DFT results

Task: estimate the DFT-r2SCAN result for the Ga2AlIn3P3As3 (10-10) surface (P31m) (18.5 Å thin film).
Answer: ionization potential 5.01 eV